Calculated properties

crystal; space group; case; method; distance from the La atom to its nearest neighbour, As (charge 0) [Å]; displacement of the La atom from the lattice site (charge 0) [Å]
cubic ordered Ga0.875Al0.125As; F-43m; lanthanum on the gallium site, chemically ordered alloy, 4a site, 4 As neighbors, mean bond length 2.46 Å; DD-RSH-CAM; 2.77; 1.10